Simulation summary

With r2SCAN+rVV10, we obtain for the etch step (*O)4Si + HF(g) + NH3(g) → (*O)3SiF + *OH + NH3(g) (HF breaking the Si-O back bond, with NH3 as the proton's relay) on bare α-quartz SiO2(0001), closed by siloxane bridges (simulation box with 1.44 nm² in-plane area) a zero-point correction to the co-adsorption energy of both molecules before reaction of 0.15 eV.